DFT results

| crystal | symmetry | case | theory | remark | result | measured |
|---|---|---|---|---|---|---|
| Ti<sub>3</sub>PtN | Pm-3m | - | MACE-MPA-0 (machine-learned potential) | - | lowest q = 0 optical phonon frequency ν<sub>opt</sub> (minus sign if imaginary) 97.93 1/cm | - |
| Zr2ScAl9 | P-3m1 | - | HSEsol | - | calculated band gap 0.0 eV | - |
| La<sub>4</sub>Se<sub>3</sub>SCl<sub>4</sub> | Pm | - | PBEsol | - | formation energy per atom -2.3 eV per atom | - |
| PbGeO<sub>4</sub> | I4<sub>1</sub>md | on the lattice of SnGeO4 | PBE0 | - | calculated lowest direct bandgap 3.096 eV | - |
| Ca<sub>2</sub>CuNi<sub>2</sub> | Immm | - | HSE06 | doubtful: it includes the strain energy of another functional's geometry | formation energy per atom -0.1 eV per atom | - |
| GaAlN<sub>2</sub> | R-3m | +1.6% uniaxial strain along [11-20] | PBEsol | - | strain energy 3.101 meV/atom; σ<sub>uniaxial</sub> (tensile > 0) 6.919 GPa | - |
| CaZn2PCl3 | Pm | - | PET-OMAD-S+D3(BJ) (machine-learned potential) | - | volume 23 Å³ per atom | - |
| Zn2GeSiBiSb3 | P1 | - | r2SCAN | - | volume 29 Å³ per atom | - |
| LuSc<sub>3</sub>S<sub>4</sub>F<sub>4</sub> | I4mm | +2.25% biaxial strain in the (110) plane | HSE06 | - | volume 14 Å³ per atom | - |
| Ta<sub>3</sub>W<sub>2</sub>Mo | P4/mmm | - | r2SCAN | - | DOS near E<sub>F</sub> (about ±0.2 eV) 0.714 states/eV per atom | - |
| PdNiSn4 | P4/mmm | at 6 GPa | LDA | - | calculated band gap 0.0 eV | - |
| HgZn4Te5 | Imm2 | - | Stillinger-Weber (force field) | - | bulk modulus B 50 GPa | - |
| D03 triiron silicide | - | -0.8% uniaxial strain along [001] | HSE06 | doubtful | lowest q = 0 optical phonon frequency ν<sub>opt</sub> (minus sign if imaginary) -173.9 1/cm | - |
| Ta<sub>2</sub>PdRu<sub>5</sub>Si<sub>4</sub> | I4/mmm | - | PBEsol | - | volume 14 Å³ per atom | - |
| Cu3In2ScO6 | C2/m | - | PBEsol | - | formation energy per atom -1.6 eV per atom | - |
| InSi<sub>3</sub>C<sub>3</sub>N | Pm | - | PBEsol | - | electron effective mass m* 0.43 m_0 | - |
| RbNa<sub>2</sub>H<sub>2</sub>F | I4/mmm | - | HSE06 | - | calculated band gap 4.9 eV | - |
| Cs<sub>2</sub>Cd<sub>2</sub>OSe<sub>2</sub> | C2/m | - | r²SCAN+D3(BJ) | - | hole effective mass (harmonic mean over directions) 0.732 m_0 | - |
| CdZnSe<sub>2</sub> | I-42d | - | r²SCAN+SOC | - | formation energy per atom -0.8 eV per atom | - |
| MgSnHg<sub>2</sub>S<sub>4</sub> | I-42m | - | HSE06 | - | calculated band gap 1.2 eV | - |
| NbTaAl<sub>6</sub> | P4/mmm | - | HSE06 | doubtful: the average over energy may be far from the value at the Fermi level itself, and can even change the other way | DOS near E<sub>F</sub> (about ±0.2 eV) 0.084 states/eV per atom | - |
| Na<sub>2</sub>Ga<sub>2</sub>Se<sub>3</sub>Te | C2 | on the lattice of Ag2Ga2Se3Te | PET-OMat-S (machine-learned potential) | without LO-TO splitting | maximum zone-center phonon frequency (no LO-TO splitting) 241 1/cm | - |
| chalcopyrite CdGeP2 | I-42d | - | DD-RSH-CAM | - | calculated lowest direct bandgap 1.641 eV | band gap 1.8 eV (0 K) |
| CuAg | Pmmn | - | EAM (force field) | without LO-TO splitting | maximum zone-center phonon frequency (no LO-TO splitting) 202 1/cm | - |
| gahnite (zinc aluminate) | - | -0.75% uniaxial strain along [110] | HSE06 | - | calculated band gap 6.0 eV | - |
| V<sub>4</sub>CrFe | P4/mmm | +2% biaxial strain in the (001) plane | WC | - | calculated band gap 0.0 eV | - |
| Li4BaAs2 | R-3m | - | PBEsol | - | elastic constant C<sub>13</sub> 12.05 GPa; elastic constant C<sub>33</sub> 86.07 GPa; elastic constant C<sub>44</sub> 24.04 GPa; Poisson's ratio (Hill) 0.184; polycrystalline longitudinal sound velocity 4.580 km s⁻¹; transverse acoustic velocity v<sub>T</sub> in polycrystalline form 2.849 km s⁻¹ | - |
| Cu<sub>4</sub>Ag<sub>4</sub>Ge | I4/mmm | - | r2SCAN | - | formation energy per atom 0.2 eV per atom | - |
| yttrium indium oxide | Pna2<sub>1</sub> | - | PBEsol | - | calculated lowest direct bandgap 2.725 eV | - |
| tetragonal zircon BVO | - | - | PET-OMAD-S (machine-learned potential) | - | bulk modulus B 117 GPa | BiVO4 (C2/c): bulk modulus 150 GPa |
| Al4PAs3 | I-42m | - | r2SCAN | - | transverse acoustic velocity v<sub>T</sub> in polycrystalline form 3.716 km s⁻¹; θ<sub>D</sub>^el 437.0 K | - |
| BeHgGe<sub>2</sub>As<sub>4</sub> | I-42m | - | HSE06 | - | volume 22 Å³ per atom | - |